DFT results

Compound; Symmetry; System; Method; Remark; Result
BaSr2O3; Immm, no. 71; point defect Ca_Ba, 11.1% Ca; DFT-HSE06; -; "cell parameter a 3.709 angstrom; cell parameter along the b axis 5.264 angstrom; unit-cell edge length c 11.18 angstrom; mean distance between the dopant and its 6 nearest neighbours 2.535 angstrom; relative variation of the volume per atom -1.444 %"
ordered Hf0.25Ti0.75Zn; P4/mmm, no. 123; -; DFT-r2SCAN; -; "cell parameter a 3.160 angstrom; unit-cell edge length c 12.67 angstrom"
Zr4GaSb; P4/mcc, no. 124; point defect Al_Ga, 1 in 4; DFT-r2SCAN; -; "cell parameter a 6.777 angstrom; unit-cell edge length c 5.651 angstrom; mean distance between the dopant and its 10 nearest neighbours 2.868 angstrom; relative variation of the volume per atom 0.339 %"
MnZnFe4O8; F-43m, no. 216; -; DFT-r2SCAN; -; cell parameter a 8.506 angstrom
Ru5Co; P-3m1, no. 164; point defect Ag_Ru (site 5 of 5), 10% Ag; DFT-PBEsol; -; "cell parameter a 2.678 angstrom; unit-cell edge length c 25.42 angstrom; mean distance between the dopant and its 12 nearest neighbours 2.773 angstrom; relative variation of the volume per atom 2.121 %"
MgZn5O6; P2, no. 3; point defect Cu_Zn (site 1 of 3), 1 in 10; DFT-r2SCAN; -; "cell parameter a 4.435 angstrom; cell parameter along the b axis 4.612 angstrom; unit-cell edge length c 7.271 angstrom; mean distance between the dopant and its 4 nearest neighbours 1.978 angstrom; relative variation of the volume per atom -0.421 %"
LaZrTe3; C2/m, no. 12; -; DFT-r2SCAN; -; "cell parameter a 15.82 angstrom; cell parameter along the b axis 4.185 angstrom; unit-cell edge length c 11.69 angstrom"
RuPSe; P2_1/c, no. 14; -; DFT-r2SCAN; -; "cell parameter a 5.936 angstrom; cell parameter along the b axis 5.949 angstrom; unit-cell edge length c 6.016 angstrom; conventional unit cell angle β 112.0 deg"
In2MnZr2S6; C2/m, no. 12; point defect Zn_In, 1 in 6; DFT-r2SCAN; not the ground state; "cell parameter a 6.383 angstrom; cell parameter along the b axis 11.20 angstrom; unit-cell edge length c 7.591 angstrom; mean distance between the dopant and its 6 nearest neighbours 2.990 angstrom; relative variation of the volume per atom -1.784 %"
BaPdZn2; R3m, no. 160; point defect Ga_Zn (site 2 of 2), 1 in 16; DFT-r2SCAN; -; "cell parameter a 4.455 angstrom; unit-cell edge length c 17.00 angstrom; mean distance between the dopant and its 6 nearest neighbours 2.673 angstrom; relative variation of the volume per atom 0.220 %"
Ba2ZnIn; Fm-3m; -; DFT-r2SCAN; -; "cell parameter a 8.376 angstrom; ρ 5.141 g/cm^3; ⟨dNN⟩ 3.627 angstrom; shortest interatomic distance 3.627 angstrom"
Zn8S3O2SeTe2; Pmm2; -; DFT-r2SCAN; -; "cell parameter a 3.850 angstrom; cell parameter along the b axis 7.731 angstrom; unit-cell edge length c 10.62 angstrom; ρ 5.173 g/cm^3; ⟨dNN⟩ 2.214 angstrom; avg. NN distance (Zn) 2.134 angstrom"